Simulation summary

PBEsol gives AuCaCuGeS4 in C2 an average distance from the Cu site to its 2 nearest neighbors of 2.259 Å.
MACE-MPA-0 (machine-learned potential) predicts that TiZr8 in P6/mmm has a minimum optical phonon frequency ω_min at the Γ point (imaginary modes negative) of 61.18 cm^-1.
SCAN gives As3KZn4 in P4/mmm (remark: doubtful: it includes the strain energy of another functional's geometry) an E_f of -0.33 eV/atom.
HSE06 predicts that CaFeO6PbSr in F-43m (remark: doubtful: it includes the strain energy of another functional's geometry) has an E_f of -1.76 eV/atom.
optB88-vdW predicts that C14H20MnN2S10 in P-1 has a V/N of 12.5 A^3/atom.
HSE06+D3 gives GeH3Cl in Cmc21 (at 2 GPa) a unit cell dimension a of 6.717 Å, a b-axis length of 5.273 Å, a lattice constant c of 7.970 Å, a mass density of 2.614 g/cm3, a mean distance to the closest neighbouring atom of 1.648 Å and a d_min(Ge–first shell) of 1.509 Å.
HSE06 predicts that ordered Ge0.375Sn0.375Si0.25 in Cm (+1.5% biaxial strain in the (001) plane) has a computed energy gap of 0.58 eV.
r2SCAN predicts that Mg6O8Ti in Fm-3m (-1% uniaxial strain along [001]) has a V/N of 9.9 A^3/atom.